DFT results

Q: What does r2SCAN+rVV10 on r2SCAN geometries give for one extra Au atom in organosilicate glass (SiCOH) with a 1:1 methyl:Si ratio (ensemble mean over amorphous models, lowest-energy site in each) (remark: not checked against measurements; the glass is a bond-switching model)?
A: The transition level ε(+/0) measured from the VBM is 2.48 eV and the transition level ε(0/-) measured from the VBM is 3.18 eV.

Task: estimate the r²SCAN result for Pt migration by the interstitial mechanism in ZrSiO4 (I41/amd) (path: the lowest for long-range travel along one line, charge 0) (remark: a rival form or path lies close; not checked against measurements).
Answer: E_m(ΔV/V_0 = -1.5%, hydrostatic strain) 0.803 eV, E_m(ΔV/V_0 = +1.5%, hydrostatic strain) 0.712 eV, activation energy for migration under -2% biaxial strain in the (001) plane 0.876 eV, activation energy for migration under +2% biaxial strain in the (001) plane 0.605 eV, lowest migration barrier over all orientations with uniaxial stress along [100] giving -1% strain 0.834 eV and lowest migration barrier over all orientations with uniaxial stress along [100] giving +1% strain 0.750 eV

Q: What does rev-vdW-DF2 give for CH3CH(CH3)NC(CH3)NC(CH3)CH3 adsorbed on θ-CuAl2(101) (Al/Cu-terminated) (remark: this method missed its lab check on binding energies)?
A: The ΔG_ads (harmonic approximation, 200 °C, 10 Pa) is -0.65 eV, the ΔG_ads (harmonic approximation, 300 °C, 10 Pa) is -0.32 eV and the ΔG_ads (harmonic approximation, 400 °C, 10 Pa) is 0.01 eV.

Task: estimate the r²SCAN result for an O atom (bonded to 2 In and 2 Zn; 3.28 Å from the defect) at an O vacancy (charge 0; the missing O was bonded to 2 In and 2 Zn; nearest metals In at 1.5 Å, Zn at 1.8 Å, Zn at 2.2 Å, Ga at 3.0 Å and In at 3.1 Å) in amorphous In-Ga-Zn oxide (In:Ga:Zn = 1:1:4) (remark: such values missed their lab check; a learned potential made the glass).
Answer: ¹⁷O quadrupole coupling constant (C_Q) 2.90 MHz and EFG asymmetry parameter η 0.54

Task: estimate the r²SCAN result for an O atom (bonded to 3 Ga and 1 Zn; 3.33 Å from the defect) at an O vacancy holding one H (charge -1; as H on metal; the missing O was bonded to 2 Ga; nearest metals Ga at 1.9 Å, Ga at 2.3 Å, Zn at 2.6 Å, Ga at 2.9 Å and Zn at 3.0 Å) in a-In–Ga–Zn–O with cation ratio In:Ga:Zn = 1:4:1 (remark: not checked against measurements; a learned potential made the glass; metals trap two of the electrons, and in HSE06 such forms are almost never as stable as charge +1; without the cell's charged background, about 0.2 eV higher per unit of positive charge; with the core hole its sign may differ).
Answer: initial-state contribution to the O 1s binding energy shift from the average over O atoms in the defect-free film -0.17 eV and initial-state O 1s core-level shift (CLS) from the same atom's binding energy in the pristine structure -0.51 eV

Q: What does r2SCAN+rVV10 give for the reaction Ga-O-H* + SiCl4 → Ga-O-SiCl3* + HCl (next cycle's ligand exchange; following O-H* + GaMe3 → O-GaMe2* + CH4 and then O-GaMe2* + H2O → O-GaMe(OH)* + CH4 and then O-GaMe(OH)* + H2O → O-Ga(OH)2* + CH4; the grafted Ga is bonded to one O and one OH of the surface) on α-cristobalite SiO2(101) surface with 4.9 single silanol groups/nm² (periodic cell with a 1.63 nm² cross section) (remark: the saddle covers only part of the step; the starting surface has a lower form)?
A: The change in zero-point energy from the adsorbed initial state to the transition state is 0.03 eV and the ZPE correction to the TS energy (relative to separated reactants) is 0.04 eV.

Q: What does RPBE on rescaled r2SCAN geometries give for a self-supporting film (orientation (10-10), thickness 1.17 nm) of Ru (P63/mmc, No. 194) ([0001] transport at 300 K, ordered chlorine adlayer of 8.7 atoms per nm² on top of a slab of 10 atomic layers, each face cut at a plane of ruthenium 0.78 Å above the next plane) (remark: not checked against measurements; functionals differ widely on its moments; the adsorbed atoms are so close that they probably repel and overlap)?
A: The G_ball/W (ΔE_F = -0.2 eV) is 14.2 G₀/nm, the G_ball/W (ΔE_F = -0.1 eV) is 14.2 G₀/nm, the G_ball/W (ΔE_F = +0.1 eV) is 13.8 G₀/nm and the G_ball/W (ΔE_F = +0.2 eV) is 17.1 G₀/nm.

Task: estimate the HSE06 on r2SCAN geometries result for the recoil ejection of NH2 from the surface of GaN(10-10) terminated by one NH2 per surface Ga atom and one H per surface N atom (0.99 nm² cell, 0 K, initial velocity along the outward normal given to the whole NH2 unit, which is anchored by 1 N-Ga bond and whose N sits 0.73 Å below the top atom) (remark: not checked against measurements).
Answer: unrelaxed removal energy of neutral NH2 (all atoms fixed) 3.92 eV